GGA-PBEsol run on rhombohedral CuIn4Pd2 in No. 166, (10-11) surface, 7.3 Å slab finished: E_surf = 0.81 J m⁻²
r2SCAN meta-GGA run on tetragonal AlPtY2 in No. 123, (110) surface, 5.0 Å slab finished: E_surf = 1.22 J m⁻²
PET-OMat-S (machine-learned potential) run on orthorhombic C3FeLa3 in No. 63, (100) surface, 8.6 Å slab finished: E_surf = 1.04 J m⁻²
r2SCAN+D3(BJ)-ATM run on tetragonal AlCu4Sc5 in No. 123, (110) surface, 9.1 Å slab finished: E_surf = 1.61 J m⁻²
r2SCAN meta-GGA run on monoclinic Au9Mg2 in No. 12, (001) surface, 18.7 Å slab finished: E_surf = 1.12 J m⁻²
r2SCAN+rVV10 run on hexagonal Al2NiPtTi2 in No. 187, (11-20) surface, 6.5 Å slab finished: E_surf = 2.27 J m⁻²
MEAM (force field) run on orthorhombic Fe4Mn in No. 69, (001) surface, 9.9 Å slab finished: E_surf = 2.34 J m⁻²
HSE12 run on tetragonal As2CoRhSr in No. 119, (100) surface, 3.9 Å slab (remark: doubtful: it includes the strain energy of another functional's geometry) finished: E_surf = 0.62 J m⁻²
PET-OMat-S (machine-learned potential) run on rhombohedral CSi3Sn in No. 160, (11-20) surface, 7.4 Å slab finished: E_surf = 0.75 J m⁻²
r2SCAN meta-GGA run on tetragonal BaCoSi in No. 129, (100) surface, 5.8 Å slab finished: E_surf = 0.95 J m⁻²
vdW-DF2 run on Mg2Rh6C in Fm-3m, (111) surface, 18.1 Å film (remark: doubtful: it includes the strain energy of another functional's geometry) finished: E_surf = 1.41 J m⁻²
GGA-PBEsol run on tetragonal LaRhSn3 in No. 107, (100) surface, 9.5 Å slab finished: E_surf = 0.88 J m⁻²
HSE06 hybrid DFT run on orthorhombic ordered ZrIn0.5Al0.5 in No. 47, (110) surface, 10.0 Å slab (remark: doubtful: it includes the strain energy of another functional's geometry) finished: E_surf = 1.52 J m⁻²
PET-OMat-S (machine-learned potential) run on L10 VIr in P4/mmm, (101) surface, 17.4 Å film finished: E_surf = 2.10 J m⁻²
PBEsol+D3 run on tetragonal CdF4Rb2 in No. 139, (001) surface, 20.7 Å slab finished: E_surf = 0.35 J m⁻²
PET-OMat-S (machine-learned potential) run on ScFeAl2 in P4/mmm, (110) surface, 6.2 Å film finished: E_surf = 1.42 J m⁻²
r2SCAN meta-GGA run on tetragonal Al2TiV in No. 139, (100) surface, 11.6 Å slab finished: E_surf = 1.92 J m⁻²
optB88-vdW run on RuIr in P-3m1, (10-10) surface, 9.4 Å film (remark: doubtful: it includes the strain energy of another functional's geometry) finished: E_surf = 3.08 J m⁻²
r2SCAN meta-GGA run on Fe3Co2Ni2 in R3m, (11-20) surface, 6.2 Å film finished: E_surf = 2.31 J m⁻²
optB88-vdW run on tetragonal PdZn3 in No. 139, (100) surface, 5.7 Å slab (remark: doubtful: it includes the strain energy of another functional's geometry) finished: E_surf = 1.14 J m⁻²
r2SCAN meta-GGA run on rhombohedral Fe4Ni in No. 166, (10-11) surface, 8.4 Å slab finished: E_surf = 2.40 J m⁻²
HSE06 hybrid DFT run on orthorhombic Au4Pd3Y in No. 71, (100) surface, 9.9 Å slab (remark: doubtful: it includes the strain energy of another functional's geometry) finished: E_surf = 1.28 J m⁻²
r2SCAN+SOC run on orthorhombic Cu2S2SeSn in No. 36, (110) surface, 17.3 Å slab finished: E_surf = 0.44 J m⁻²
GGA-PBEsol run on Rb2MoO2S2 in C2/c, (001) surface, 12.7 Å film finished: E_surf = 0.13 J m⁻²
GGA-PBEsol run on monoclinic Al3Ga2O8 in No. 12, (100) surface, 13.5 Å slab finished: E_surf = 1.05 J m⁻²
optB88-vdW run on monoclinic ordered RuGe0.5Si0.5 in No. 4, (001) surface, 9.5 Å slab (remark: doubtful: it includes the strain energy of another functional's geometry) finished: E_surf = 2.28 J m⁻²
DFT-LDA run on monoclinic ordered In0.25Ga0.25Al0.5N in No. 12, (010) surface, 7.5 Å slab (remark: doubtful: it includes the strain energy of another functional's geometry) finished: E_surf = 2.41 J m⁻²
SCC-DFTB (tight binding) run on tetragonal Ag4Si in No. 114, (001) surface, 8.6 Å slab finished: E_surf = 0.99 J m⁻²
HSE06 hybrid DFT run on tetragonal Cu4Ni4Pd in No. 139, (001) surface, 7.1 Å slab (remark: doubtful: it includes the strain energy of another functional's geometry) finished: E_surf = 1.05 J m⁻²
rev-vdW-DF2 run on tetragonal SiW in No. 129, (001) surface, 11.2 Å slab (remark: doubtful: it includes the strain energy of another functional's geometry) finished: E_surf = 4.43 J m⁻²
HSE12 run on rhombohedral BaGa2Ir in No. 166, (11-20) surface, 6.4 Å slab (remark: doubtful: it includes the strain energy of another functional's geometry) finished: E_surf = 1.03 J m⁻²
GGA-PBEsol run on cubic CuGaY2 in No. 225, (110) surface, 9.9 Å slab finished: E_surf = 1.17 J m⁻²